Simulation summary

We ran r²SCAN on Ag1 Cl2 Cu1 (#156) ((0001) in-plane biaxial strain of +3.6%) (remark: doubtful) and found that its harmonic mean of the directional hole effective masses is 1.186 mₑ.
We ran PBE on a sheet of PbO (+2.4% uniaxial strain in its plane, at right angles to a shortest lattice vector) and found that its harmonic mean of the directional hole effective masses is 2.764 mₑ, its E_strained − E_unstrained is 0.493 meV per atom and its 2D uniaxial stress σ (positive in tension) is 0.314 N/m.
When Au1 I4 Li1 (#14) (+1.5% biaxial strain in (001), no Poisson relaxation) is calculated with LAK, the harmonic mean of the directional hole effective masses is 1.155 mₑ.
We ran PBEsol on K2NiF4-type Ca2SiO4 (I4/mmm) (-1% biaxial strain in the (110) plane) (remark: doubtful) and found that its harmonic mean of the directional hole effective masses is 1.108 mₑ.
When Mg1 S4 Zn3 (#25) ((001) in-plane biaxial strain of +1%) is calculated with PBE, the harmonic mean of the directional hole effective masses is 0.499 mₑ, the E_strained − E_unstrained is 0.962 meV per atom and the average in-plane stress (σxx + σyy)/2 (tensile > 0) is 0.730 GPa.
When Cd1 Pb3 S1 Se3 (#160) (+2% biaxial strain in (0001), no Poisson relaxation) is calculated with PBEsol, the harmonic mean of the directional hole effective masses is 0.217 mₑ, the E_strained − E_unstrained is 7.968 meV per atom and the average in-plane stress (σxx + σyy)/2 (tensile > 0) is 2.438 GPa.
When CdZnTe2 (R3m) is calculated with PBE, the harmonic mean of the directional hole effective masses is 0.152 mₑ.
When 10H-ZnS (P63mc) (at 1.5 GPa) is calculated with PBEsol+D3(BJ), the harmonic mean of the directional hole effective masses is 0.403 mₑ. Experimentally, ZnS (phase not stated) at ambient pressure has a hole mass of 0.58 m_e.